TASK on r2SCAN geometries run on C2/m β-Ga2O3 with 1.67% V substitution on the Ga sublattice (6.3×10²⁰ dopants/cm³), neutral dopants periodically arranged on sites with 6-fold oxygen coordination, undoped lattice constants from r2SCAN, SOC omitted (remark: not checked against measurements) finished: shift of the valence band edge on doping (aligned at the host's cores) = -0.006 eV, spectral weight kept by the valence band edge = 100 %, share of the valence band edge on V = 0.0 %, spin splitting of the valence band edge (minority minus majority) = -0.003 eV, shift of the conduction band edge on doping (aligned at the host's cores) = 0.045 eV, spectral weight kept by the conduction band edge = 99 %
DFT-r2SCAN run on wurtzite AlN (#186), C_Al, μ_tot(q = -2) = 1 μB, μ_tot(q = -3) = 0 μB, q = -3 in a metastable atomic configuration (remark: it has rearranged away from the named sites; one charge is never the lowest (negative U)) finished: mass-weighted displacement ΔQ between the charge states (-2/-3) = 6.52 amu^½ Å, largest displacement of an atom between the charge states (-2/-3) = 1.36 Å
rev-vdW-DF2 run on solid Tl(C12H28NP2S2) (C12H28NP2S2 has SMILES CC(C)P(=S)(N=P([S-])(C(C)C)C(C)C)C(C)C), molecular crystal, sp. gr. P-1, Z(primitive) = 2 (remark: this method missed its lab check on differences between like compounds; melting and decomposition are ignored; this method overstates metal-organics' vapor pressures, on average over tenfold; the crystal's vibrations may need more k-points; this functional's sublimation energies depend on the pseudopotentials) finished: log10 of the vapor pressure in Pa (25 °C) = -7.7, log10 of the vapor pressure in Pa (150 °C) = -0.1, log10 of the vapor pressure in Pa (200 °C) = 1.8, log10 of the vapor pressure in Pa (250 °C) = 3.3, sublimation temperature at a vapor pressure of 1 Torr = 484 K
RPBE//r2SCAN+rVV10 run on Si(100)-(2×1), with one NH2 and one H on each dimer, and every NH2 on the same side of the row, etch step (*Si)2(*SiH)Si(NH2) + HF(g) + H2O(g) → (*Si)2SiF(NH2) + *SiH2 + H2O(g) (HF breaking the Si-Si dimer bond, with H2O as the proton's relay), 1.18 nm² cell (remark: not checked against measurements) finished: co-adsorption energy of both molecules before reaction (negative if bound) = -0.60 eV
optB88-vdW//rev-vdW-DF2 run on reaction SiH3Cl* → SiH3* + Cl* on Si-terminated PtSi(011) (axes b < a < c) precovered with 3.8 CH2CHCH2 per nm², simulation cell of 1.58 nm² in the surface plane (remark: the same calculation in rev-vdW-DF2 missed its lab check on clean surfaces' barriers; the barrier may be too high, as the path starts above the reactants' lowest state) finished: activation barrier from the adsorbed reactant = 1.00 eV, reverse activation barrier from the separately adsorbed products = 1.95 eV, energy of the transition state relative to the gas-phase reactant = 0.52 eV, energy of the transition state less that on the clean surface, both relative to the gas = 0.41 eV
HSE06 on r2SCAN geometries run on In-Ga-Zn oxide (amorphous, 3:1:1 metal atomic ratio), In atom (bonded to 5 O; 3.61 Å from the defect) at interstitial H (charge +1; as a hydroxyl; nearest metals Ga at 2.4 Å, Zn at 2.4 Å, Zn at 2.7 Å, In at 3.0 Å and In at 3.2 Å) (remark: such values missed their lab check, which had only other elements; a learned potential made the glass) finished: quadrupole coupling C_Q of ¹¹⁵In = -349 MHz
a mean-field microkinetic model on optB88-vdW//rev-vdW-DF2 (worse than guessing on published processes) run on rhodium thermal ALD on the Rh(100) surface by alternating Rh(CH2CHCH2)3 and H2O pulses, doses: 10 Pa for 2 s then 100 Pa for 10 s, with 5 s purges (remark: this model missed its lab check; the precursor already loosens a ligand as it lands; the model has no sink for the precursor's carbon, so any that stays limits growth; saturation is unsure, as dense layers rebuild the surface; self-limited growth) finished: net Rh growth per cycle (300 °C) = 1.5 atoms/nm², net Rh growth per cycle (400 °C) = 1.6 atoms/nm²
rev-vdW-DF2//r2SCAN+rVV10 run on adsorbate-free InAs(110), etch step *InCl + Cl2(g) → *InCl-Cl + Cl (on 1 As), where Cl is shared with In (Cl2 splitting its Cl-Cl bond; once the site has reacted with 1 Cl2), lateral cell area of 1.57 nm² (remark: not checked against measurements) finished: adsorption energy before reaction (negative if bound) = -0.54 eV, reaction energy (from the separated reactants to the product) = -2.30 eV